First-principles data

[ωB97M-V/SMD//B3LYP-D4] cleavage of the Hf–O bond of the hafnium silicate cluster model Hf(OH)3-OSi(OH)3 by HF2⁻ in water, 3 additional explicit waters, etchant concentration 1 mol/L, via initial coordination of the entering group to the metal (remark: this method missed its lab check; includes the metal's uptake of water; the metal may hold too few waters; forms with a further bridge, which can be much lower, were left out): Gibbs energy ΔG at 25 °C of the third intermediate referenced to the separated reactants (uncleaved bond, new ligand other than water at the metal centre) = -89.8 kJ mol⁻¹, Gibbs free energy of the product complex relative to the separated reactants at 25 °C = -99.9 kJ mol⁻¹
[r2SCAN meta-GGA] a-InGaZnO4 (cooling rate 270 K/ps), O atom (bonded to 3 Ga; 3.04 Å from the defect) at interstitial H (charge -1; as H on metal; nearest metals Zn at 1.6 Å, In at 2.1 Å, Ga at 2.3 Å, Ga at 2.9 Å and Ga at 3.0 Å) (remark: such values missed their lab check; a learned potential made the glass; usually not the lowest form at this charge): C_Q (e²qQ/h) of ¹⁷O = 4.86 MHz, ηQ = 0.58
[r2SCAN meta-GGA] 4H-SiC (P63mc) with As on 6.25% of the Si sites (3.0×10²¹ cm⁻³), periodic array of neutral dopants, site beside 4 C (quasi-cubic), at the undoped r2SCAN lattice, site symmetry 3m, no spin-orbit coupling (remark: not checked against measurements; another form is close in energy, and other methods may prefer it): electron Fermi energy (EF − Ec) with the donors replaced by host atoms and their electrons compensated by jellium = 0.546 eV
[r²SCAN+rVV10] amorphous SiO2 of low density, one Kr atom, at one cell's bottleneck, in a ring of 9 Si and 9 O atoms, centred 2.76 Å from the nearest atom of the undisturbed glass, closest contact Kr to O 2.98 Å, at the transition state (remark: the glass is a bond-switching model): q_Bader(Kr) = 0.02 e, maximum atomic displacement of the glass = 0.24 Å, glass deformation energy E_def = 0.11 eV
[optB88-vdW//rev-vdW-DF2] Ti(N(CH3)2)2Cl adsorbed on N/Ti-terminated TiN(100) (remark: the same calculation in rev-vdW-DF2 missed its lab check): formation energy referenced to solid Ti and gas-phase CH4, NH3, HCl and H2 = -1.13 eV
[transition-state theory on r²SCAN-D4//PBE0-D3(BJ)] gas-phase reaction BH2(NHMe) → BH3 + HN=CH2 (remark: not checked against measurements; the saddle lies below the separated products): common logarithm of the unimolecular rate coefficient in the high-pressure limit (s⁻¹), 200 °C = -12.9, common logarithm of the unimolecular rate coefficient in the high-pressure limit (s⁻¹), 300 °C = -7.6, common logarithm of the unimolecular rate coefficient in the high-pressure limit (s⁻¹), 400 °C = -4.5
[transition-state theory on RPBE//r²SCAN+rVV10] otherwise H-passivated Si(110) surface, reaction PH3(g) → PH2* + H* (dissociative adsorption) at two bonded surface atoms (bare Ge and bare Ge), periodic surface cell, 1.25 nm² (remark: r2SCAN+rVV10 missed its lab check on barriers): common logarithm of the barrier-crossing frequency per free site, in s⁻¹, from the gas at 1 Torr and 400 °C = -2.4, common logarithm of the barrier-crossing frequency per free site, in s⁻¹, from the gas at 1 Torr and 600 °C = -1.3, common logarithm of the barrier-crossing frequency per free site, in s⁻¹, from the gas at 1 Torr and 800 °C = -0.6, common logarithm of the barrier-crossing frequency per free site, in s⁻¹, from the gas at 1 Torr and 1000 °C = -0.1
[a mean-field microkinetic model on RPBE//rev-vdW-DF2 (worse than guessing on published processes)] Ru thermal ALD on the Ru(10-15) surface with Ru(acac)3 as the precursor and O2 as the co-reactant, doses: 10 Pa for 2 s then 100 Pa for 10 s, with 5 s purges, acac: acetylacetonate (remark: this model missed its lab check; every site acts as a step edge in the model; the precursor already loosens a ligand as it lands; the model has no sink for the precursor's carbon, so any that stays limits growth; saturation is unsure, as dense layers rebuild the surface; self-limited growth): net growth per cycle (GPC) of Ru at 200 °C = 1.1 atoms/nm²
[PBE0-D3(BJ)//ωB97X-D3(BJ)] gas-phase ion-pair formation e⁻ + Ta(NtBu)(NEtMe) → Ta(NtBu)⁻ + NEtMe⁺ (rearranged) + e⁻ (remark: not checked against measurements): thermochemical onset at 0 K = 8.41 eV
[LDA on r²SCAN geometries] AlN (aluminum nitride) in P6_3mc, #186, shear displacement of 1/3[-12-10] across the (10-10) slip plane, p-type with p = 10×10²⁰ /cm³, glide between planes spaced 1.79 Å (remark: not checked against measurements): unstable stacking fault energy γ_usf with relaxation only normal to the slip plane = 2516 mJ/m²
[ωB97M(2)//PBE0-D3(BJ)] gas-phase reaction BCl2(NMe2) → BHCl2 + MeN=CH2 (remark: not checked against measurements): ΔH_298K for the reaction = 232.1 kJ mol⁻¹
[HSE06 + one-dimensional multiphonon theory] alpha-alumina, Rh_i center, M_tot = 1 μ_B at q = +2, M_tot = 2 μ_B at q = +1 (remark: the carrier changes its orbital on the way; from an extrapolated curve; other routes probably dominate; depends on where the coupling is taken; such values missed their lab check badly, and real capture can be far faster): direct MPE electron capture cross section at room temperature (initial charge +2) = 1.7e-24 cm², direct MPE electron capture cross section at 150 K (initial charge +2) = 1.4e-24 cm², direct MPE electron capture cross section at 450 K (initial charge +2) = 4.8e-24 cm², nonradiative electron capture coefficient at room temperature, direct multiphonon emission, for a center initially in charge state +2 = 3.2e-17 cm³/s, Ea of the electron capture cross section around 300 K, defect initially in charge state +2 = 0.04 eV
[B2GP-PLYP-D3(BJ)//ωB97X-D3(BJ)] gaseous FeCl3⁺, quintet, cation of: iron trichloride (remark: a ground state's spin is unsure): E_elec(S=3) − E_elec(S=2) = -0.07 eV
[r2SCAN meta-GGA] amorphous ternary oxide containing indium and gallium in a mole ratio of 1 to 5, O atom (bonded to 3 Ga; 2.64 Å from the defect) at an O vacancy (charge +2; the missing O was bonded to 3 Ga; nearest metals Ga at 2.0 Å, Ga at 2.2 Å, Ga at 2.3 Å, Ga at 3.2 Å and Ga at 3.9 Å) (remark: such values missed their lab check; a learned potential made the glass): C_Q (e²qQ/h) of ¹⁷O = 6.44 MHz, ηQ = 0.34
[ωB97M-V//ωB97X-D3(BJ)] gaseous Ga(NiPr2), name: (diisopropylamido)gallium (remark: not checked against measurements): adiabatic IP = 7.10 eV
[DFT (PBEsol)] hcp Ru(0001) / R-3m CaSi2(11-20) junction, listed bottom to top, common cell with 32:3 surface unit cells, peak strain 1.1%, successive crystals' close-packed directions rotated 16° (remark: the same calculation in r2SCAN missed its lab check; an idealized interface; a lower structure may exist): work of adhesion between bottom Ru and top CaSi2 = 3.37 J m-2